First-principles data

With PBEsol, we obtain for the (11-20) surface of ScTaN2 (P63/mmc) (4.6 Å film) a workfunction of 3.44 eV.

With PBEsol, we obtain for tetragonal PrCoGe (1 0 0) (P4/nmm) (4.1 Å film) a workfunction of 3.17 eV.

With PET-OMAD-S (machine-learned potential), we obtain for Ta8Ga2AlGeC4 (Imm2) a G_VRH of 100.2 GPa, a Hill-averaged Young's modulus of 255.0 GPa, a highest zone-center phonon frequency of the computed cell of 689.6 cm^-1, a mixing enthalpy with respect to P-6m2 Ta4GaAlC2 and P-6m2 Ta4GaGeC2 of 8.879 meV atom⁻¹, a ν_H of 0.273 and a longitudinal wave velocity of the polycrystalline aggregate of 4.997 km/s.

With HSE06, we obtain for Cu(Cd) in orthorhombic CdZnGeO4 (Cmcm) (1 in 4) a computed largest gap near E_F of 3.189 eV, a computed HOMO-LUMO gap of 3.189 eV, a total spin moment m_s of the cell of 1 μB and a largest local spin magnetic moment μ_spin of 0.791 μB.